crystal, symmetry, system, functional, remark, result
monoclinic ZnGaInO₄, #10, "N–Li defect pair (N_O–Li_Zn), Ga and Zn ordered in rows, charge +3, spin 1/2, on the O site with 2 Ga and 2 Zn at a mean 1.99 Å, about C1 symmetry, nucleus: Ga with 5 O at 1.86 to 2.12 Å, 3.25 Å from the atom with the most spin", r2SCAN on HSE06 geometries, -, CQ(⁶⁹Ga) 40.5 MHz; local spin population from Voronoi analysis 0.007 electrons
AlH on the (111) surface of platinum, -, -, rev-vdW-DF2, -, "sum of net atomic Bader charges over the adsorbate 1.41 e; ΔWF on adsorption, 1.29 nm² per adsorbate -0.17 eV; highest harmonic wavenumber of the adsorbate 1892 cm⁻¹"
La2Ni5C3, P4/mbm, r2SCAN structure, PBEsol, -, ⟨vF⟩ 1.90 ×10⁵ m/s
electron-induced heterolysis InH₂(OH) → InH₂⁺ + OH⁻ in the gas phase, -, -, B2GP-PLYP-D3(BJ)//ωB97X-D3(BJ), not checked against measurements, 0 K thermochemical threshold energy 8.84 eV
amorphous In2O3, -, "In atom (bonded to 6 O at 2.10 to 2.59 Å), defect-free, quenched sample 3", HSE06 on r2SCAN geometries, "such values missed their lab check, which had only other elements; a learned potential made the glass", QCC C_Q for In-115 -273 MHz
aqueous-phase complexation reaction TaO(OH)₃(H₂O)₂ + C₄H₇NO₄ ⇌ Ta(C₄H₅NO₄)(OH)₃ + 3 H₂O, -, "ligand, in any protonation state: L-aspartate", r2SCAN-D4/SMD//B3LYP-D4 with 12 explicit outer waters, "not checked against measurements, and ωB97M-V/SMD's mean absolute error on binding constants is 1.8 log units", logarithm of the equilibrium constant (log_10 K) at 25 °C 2.7
amorphous Al2O3 with 7.2 OH per nm², -, "MoF6 adsorbed on a full inhibitor layer of bis(dimethylamino)dimethylsilane (bound by SiMe2(NMe2)2 + H* → SiC4H12N* + C2H7N; 1.8 per nm²), less one molecule per cell,, 1.11 nm² cell, gas at 10 Pa", transition-state theory on r2SCAN+rVV10, not checked against measurements; one patch of a glass that a learned potential made; the slab has a lower form; with estimated vibrations, "log10(equilibrium coverage) of the molecularly adsorbed species at 400 °C, as a fraction of sites and with reactions neglected -4.8"
a-In–Ga–Zn–O with cation ratio In:Ga:Zn = 3:1:2, -, "In atom (with a share of the trapped electrons; neighbours O at 2.06, 2.15 and 2.16 Å; nearest metal In at 2.87 Å; 1.28 Å from the defect) at an O vacancy holding one H (charge -1; as H on metal; the missing O was bonded to 2 In and 2 Zn; nearest metals In at 1.3 Å, In at 1.7 Å, In at 2.8 Å, Zn at 3.8 Å and Ga at 3.8 Å)", HSE06 ΔSCF on r2SCAN geometries, "not checked against measurements; a learned potential made the glass; metals trap two of the electrons, and in HSE06 such forms are almost never as stable as charge +1; without the cell's charged background, about 0.2 eV higher per unit of positive charge", "In 3d chemical shift in binding energy, referenced to the average of all In sites in the defect-free film -0.53 eV"
w-AlN, -, "diffusion of the Y_Al-V_Al complex, path: the lowest for long-range travel within one plane, charge -3", HSE06, not checked against measurements, migration barrier Em 2.90 eV
SiH2(NEt2)2 adsorbed on β-Si3N4(0001) with 6.0 OH and 6.0 NH per nm², -, "non-dissociative adsorption, θ = 0.67 nm⁻²", r2SCAN+rVV10, "the surface is metastable, as it has a lower form", "adsorbate charge state from Bader charge analysis (net charge, electron gain negative) 0.10 e; ΔE_vac on adsorption -0.84 eV"
Mo adsorbed on free-standing single-layer 2H-MoSe₂, -, -, rev-vdW-DF2, the same atoms are lower as another defect; not checked against measurements, "defect formation energy in the neutral charge state, with the Mo chemical potential set by bcc Mo 5.61 eV; E_form of the neutral defect, Mo-rich 5.61 eV; E_form of the neutral defect, Se-rich 7.46 eV"
Ru at the Σ5 (310)[001] symmetric tilt grain boundary in fcc Rh, -, "substituting for Rh, 1.09 solute atoms per nm²", PBEsol + Landauer transport, the same calculation in r2SCAN missed its lab check on pure metals' clean boundaries; may not be converged, solute contribution to the specific grain boundary resistance 0.009 fΩ m²; ASR (area-specific resistance) 0.552 fΩ m²; 1 − T̄ (T̄ = mean electron transmission probability) 56.5 %; Landauer conductance per unit cross-sectional area 1.023 ×10¹⁵ S/m²